Within r2SCAN+rVV10+SOC, freestanding 1T-ZrS2 monolayer with one N adatom (remark: the same atoms are lower as another defect; such values missed their lab check) is found to have a charge-state transition level (+1/0) referenced to the VBM of 0.40 eV, a charge-state transition level (+1/0) under the CBM of 1.09 eV, a position of the +1/0 defect transition level relative to E_vac of -6.35 eV, a charge-state transition level (0/−1) referenced to the VBM of 1.17 eV, a charge-state transition level (0/−1) under the CBM of 0.33 eV and a position of the 0/-1 defect transition level relative to E_vac of -5.59 eV.
An O atom (bonded to 2 Ga and 1 Zn; 3.97 Å from the defect) at an O vacancy (charge +2; the missing O was bonded to 2 Ga and 2 Zn; nearest metals Ga at 2.1 Å, Ga at 2.3 Å, Zn at 2.4 Å, Zn at 2.7 Å and Ga at 3.6 Å) in amorphous Ga-Zn oxide (Ga:Zn = 2:1) was studied in DFT-r2SCAN (remark: such values missed their lab check; a learned potential made the glass), where its ¹⁷O quadrupole coupling constant (C_Q) equals 4.58 MHz and its quadrupole asymmetry parameter η equals 0.04.
Within ωB97M-V//ωB97X-D3(BJ), the gas-phase ion-pair formation e⁻ + TiCl3(dmae) → TiCl3⁻ + dmae⁺ (rearranged) + e⁻ (dmae: 2-dimethylaminoethoxo) (remark: not checked against measurements; far from the other functionals) is found to have a reaction threshold energy from thermochemistry at 0 K of 6.74 eV.
Within DFT-r2SCAN, a Ga atom (bonded to 4 O and 1 H; to 4 O without the defect; 1.86 Å from the defect) at interstitial H (charge -1; as H on metal; nearest metals In at 1.9 Å, Ga at 1.9 Å, Zn at 2.6 Å, Ga at 2.8 Å and Zn at 3.1 Å) in amorphous In-Ga-Zn oxide (In:Ga:Zn = 1:4:1) (remark: not checked against measurements; a learned potential made the glass; usually not the lowest form at this charge; includes a lasting rearrangement of the glass; without the cell's charged background, about 0.2 eV higher per unit of positive charge; with the core hole its sign may differ) is found to have an initial-state Ga 1s core-level binding energy shift relative to the Ga average in the defect-free film of 0.18 eV and an initial-state Ga 1s core-level binding energy shift relative to the same atom in the defect-free structure of 0.10 eV.
the O-site F dopant in amorphous InGaZnO (In/Ga/Zn = 2/1/1) (O site with Ga–O = 1.87 Å and In–O = 2.10, 2.25 Å before defect formation) was studied in HISS (remark: a learned potential made the glass; not checked against measurements; one site in one model), where its Fermi level, counted upwards from the conduction band minimum, at which the ion takes two electrons and parts into a neutral O vacancy and a distant ion (charge +1) equals 0.57 eV.
Indium diffusion via vacancies in cubic NbC (space group Fm-3m, no. 225) (C-substitutional, in a pair with V_C, rich limits at Δμi = 0 or zero vacancy formation energy, whichever is reached first, without other compounds) was studied in optB86b-vdW on r2SCAN geometries (remark: the same calculation in r2SCAN missed its lab check; diffusion in real samples may be far faster), where its Nb-rich activation energy for diffusion via equilibrium vacancies equals 2.86 eV and its C-rich activation energy for diffusion via equilibrium vacancies equals 2.99 eV.
the reaction Al(CH3)3* → Al(CH3)2* + CH3* on Al-terminated RuAl(100) precovered with 1.9 tmm per nm² (1.07 nm² cell, tmm: trimethylenemethane) was studied in harmonic transition-state theory on RPBE//rev-vdW-DF2, where its log₁₀(k_−1/s⁻¹), reverse step, per site with θ = 1 for each reacting adsorbate, T = 300 °C equals 4.1.
a 2-atom Ir cluster on Mo(110), with half a layer of O in threefold hollows (2×1) (lowest form found, including any reaction with the surface) was studied in DFT-PBEsol (remark: the same calculation in r2SCAN+rVV10 missed its lab check; may include a change of the surface itself; it reacts with the surface, and a lower structure may well be missing), where its −E_form per atom of the adsorbed cluster, relative to isolated adatoms (positive = stable) equals 0.22 eV.
Within HSE06 (partly with r2SCAN force constants) + T-matrix and Boltzmann transport, lithium replacing carbon in 4H-SiC (4H polytype, C k site, charge state +1, off-site Li resembling an interstitial-vacancy pair, free-carrier scattering neglected, defect concentration 1×10²⁰ cm⁻³, directionally averaged) (remark: the same calculation in r2SCAN missed its lab check on dopants that give free carriers; the defect's scattering is probably a little low; from a small supercell, whose images affect the defect strongly) is found to have a relative reduction in κph (300 K) of 68 % and an increase in inverse thermal conductivity at 300 K of 4.5 m K/kW.
Within RPBE ΔSCF on r2SCAN+rVV10 geometries, an O atom (in CO; bonded to C) of the adsorbed product of the step Ni(CO)4 → Ni(CO)3* + CO* on bare Ir(111) (coverage 0.98 per nm²) (remark: its lab check passed, but had no case like this; the product may have lower forms) is found to have a BE(O 1s) relative to the Fermi edge with single-line experimental calibration of 532.05 eV.
Within PBEsol on rescaled r2SCAN geometries, a free-standing 3.95 nm thick (111) film of Rh (space group Fm-3m) (18 atomic layers) (remark: not checked against measurements) is found to have an energy ΔE above the bulk crystalline phase (T = 0 K) of 0.103 eV/atom and an excess energy per unit nominal surface area at 0 K of 2.41 J/m2.
The V_Al–F complex in cubic PtAl2 (space group Fm-3m, no. 225) was studied in PBEsol on rescaled r2SCAN geometries (remark: not checked against measurements; the lowest interstitial has a host atom off its site, which may take a high barrier to reach; in the undisturbed crystal it would dissolve less, bind to vacancies more strongly and perhaps move faster), where its log10 of the vacancy concentration per host atom required to trap 50% of the F at 100 °C equals -6.1, its log10 of the vacancy concentration per host atom required to trap 50% of the F at 400 °C equals -3.5 and its log10 of the vacancy concentration per host atom required to trap 50% of the F at 800 °C equals -2.2.
The tellurium-fluorine pair (Te_Si–F_i) in Si (charge 0, spin 1/2, about C3v symmetry, nucleus: Si with 3 Si at 2.34 Å and 1 Te at 2.61 Å, with the most spin, mean of 3 alike) was studied in DD-PBE0 on HSE06 geometries (remark: the cell is far too small for this state; sensitive to the k-mesh; the isotropic part lacks core polarization), where its isotropic HFCC of ²⁹Si equals -5.84 MHz and its ²⁹Si anisotropic HFCC A_aniso (A∥ = A_iso + 2A_aniso) equals -5.92 MHz.
A carbon-vacancy complex (C_Ge–V_Ge) in Ge (at the measured lattice, charge -1, spin 1/2, about Cs symmetry, nucleus: Ge with 4 Ge at 2.44 to 2.48 Å, 3.55 Å from the atom with the most spin, mean of 2 alike) was studied in PBEsol on HSE06 geometries (remark: sensitive to the k-mesh; rough, as it's sensitive to the k-mesh; the isotropic part lacks core polarization), where its isotropic ⁷³Ge hyperfine constant equals -12.0 MHz and its ⁷³Ge anisotropic hf coupling A_aniso (A∥ = A_iso + 2A_aniso) equals -2.17 MHz.
a regular C-O bond near the interface of SiO2 on 4H-SiC(1-100) (0.4 Å into the amorphous SiO2 from interface 1, total charge 0, reaction: C-O + H2O → C-OH + H-O) was studied in HSE06 + transition-state theory with a kT/h prefactor (remark: one path at one site in one model; may include a change elsewhere in the stack; more than one step, with one saddle converged; the products have a lower arrangement; not checked against measurements), where its zero-point-corrected log10 of the reverse reaction rate in s⁻¹ at 125 °C equals -6.5 and its zero-point-corrected log10 of the reverse reaction rate in s⁻¹ at 400 °C equals 1.6.
a freestanding (111)-oriented Hf0.5Zr0.5O2 thin film 8 cation layers thick, cut from the ferroelectric orthorhombic Pca2_1 phase (c as the polar axis, Hf and Zr alternating plane by plane, 4 O removed from each face of the 45 Å² slab cell with 2 F added for each one) was studied in one-shot HSE06 on r2SCAN+rVV10 orbitals and geometries (remark: not checked against measurements; includes the effect of the field from its faces' net charge), where its area-normalized excess energy ΔE/2A (average of both faces, relative to the crystal and free HF and H2O at 0 K) equals -0.839 J/m2 and its excess energy over the bulk monoclinic (P21/c) polymorph and free HF and H2O molecules at 0 K equals -82.5 meV per cation.
a shorted capacitor of polar (Pca21) ZrO2 (001) between Ti-ended TiN(111) electrodes (8 cation planes thick, rock-salt TiN strained to fit the film, abrupt single-domain model, polarization counted from cubic fluorite, polarized from bottom to top, with one O moved from the film's outermost layer into the electrode at the bottom interface, one per 80 Å², neutral cell, planes counted from the interface that the polarization points away from) was studied in r2SCAN+rVV10 (remark: not checked against measurements; an electrode reconstructed; the defect may be spread over several sites), where its energy shift of the bands in cation layer 7 upon defect formation (EF set to zero) equals 0.01 eV and its energy shift of the bands in cation layer 8 upon defect formation (EF set to zero) equals 0.00 eV.
interstitial H in the near-interface region of the Al2O3/In-terminated InP(001) system (1.7 Å into the InP from interface 2, the lower cation-terminated (001) face of InP against Al2O3, bonded to 1 P at charge +1, bonded to 1 P at charge -1) was studied in HISS (remark: one site in one model; its depth differs with its charge; the same calculation in HSE06 missed its lab check), where its energy of the +1/-1 transition level relative to the valence-band edge of InP equals 1.69 eV.
Within LAK on r2SCAN geometries, an O atom (bonded to 3 In and 1 Zn; 3.30 Å from the defect) at interstitial H (charge -1; as a hydroxyl; nearest metals Zn at 2.4 Å, In at 2.7 Å, In at 3.1 Å, Ga at 3.1 Å and Ga at 3.2 Å) in amorphous In-Ga-Zn oxide (In:Ga:Zn = 4:1:1) (remark: such values missed their lab check; a learned potential made the glass; it may ionize in a larger cell; metals trap two of the electrons, and in HSE06 such forms are almost never as stable as charge +1; includes a lasting rearrangement of the glass) is found to have a ¹⁷O quadrupole coupling constant (C_Q) of 2.21 MHz.
Tc on Ge's site in rutile GeO2 (space group P42/mnm) (charge +2, spin 1/2, about D2h symmetry, nucleus: Ge with 6 O at 1.84 to 1.92 Å, 2.96 Å from the atom with the most spin, mean of 2 alike) was studied in PBEsol on HSE06 geometries (remark: the isotropic part lacks core polarization), where its isotropic ⁷³Ge hyperfine constant equals -44.1 MHz and its ⁷³Ge anisotropic hf coupling A_aniso (A∥ = A_iso + 2A_aniso) equals -1.39 MHz.
Within LAK on r2SCAN geometries, GaP (F-43m) with Te replacing 1.56% of the P atoms (3.9×10²⁰ cm⁻³) (neutral dopants in a periodic supercell, undoped r2SCAN lattice parameters, without SOC) (remark: not checked against measurements) is found to have a doping-induced valence band edge shift (aligned at the host cores) of -0.015 eV, an unfolded spectral weight of the valence band maximum of 99 %, a Te share of the VB edge of 1.5 %, a CBM shift upon doping, with host-core alignment of -0.038 eV, a band-unfolding weight of the CBM state of 97 % and a projection of the CBM state onto Te of 1.7 %.
The reaction Si-N-H* + AlCl3 → Si-N-AlCl2* + HCl (next cycle's ligand exchange; following N-H* + SiCl4 → N-SiCl3* + HCl and then N-SiCl3* + NH3 → N-SiCl2(NH2)* + HCl and then N-SiCl2(NH2)* + NH3 → N-SiCl(NH2)2* + HCl and then N-SiCl(NH2)2* + NH3 → N-Si(NH2)3* + HCl; the grafted Si is bonded to one NH of the surface) on β-Si3N4(0001) with NH2 at 6.0 × 10¹⁴ cm⁻² and NH at 6.0 × 10¹⁴ cm⁻² (simulation cell of area 1.50 nm²) was studied in HSE06-D3(BJ)//r2SCAN+rVV10 with a ωB97M-V cluster correction (remark: r2SCAN+rVV10 missed its lab check on barriers), where its ΔE‡ relative to the adsorbed reactants equals 0.88 eV, its transition-state energy relative to the separated reactants equals -1.64 eV, its reverse barrier height measured from the adsorbed product state equals 0.08 eV and its effective barrier with desorption included (largest climb from any state to a later one along the reaction path) equals 1.07 eV.
Within DFT-r2SCAN, an O atom (bonded to 3 In; 2.05 Å from the defect) at interstitial H (charge -1; as a hydroxyl; nearest metals In at 2.5 Å, In at 2.6 Å, In at 2.7 Å, In at 2.9 Å and In at 3.0 Å) in In2O3 in the amorphous phase (remark: not checked against measurements; a learned potential made the glass; it may ionize in a larger cell; metals trap two of the electrons, and in HSE06 such forms are almost never as stable as charge +1; without the cell's charged background, about 0.2 eV higher per unit of positive charge; with the core hole its sign may differ) is found to have an initial-state O 1s core-level binding energy shift relative to the O average in the defect-free film of -0.15 eV and an initial-state O 1s core-level binding energy shift relative to the same atom in the defect-free structure of 0.08 eV.
Within rev-vdW-DF2, the reaction SiHCl3* → SiHCl2* + Cl* on Si-terminated NbSi2(10-12) precovered with 5.2 I per nm² (1.53 nm² cell) (remark: this method missed its lab check on clean surfaces' barriers) is found to have an activation barrier for the back reaction starting from separately adsorbed products of 2.10 eV and an ETS − E(gas-phase reactant) of 1.06 eV.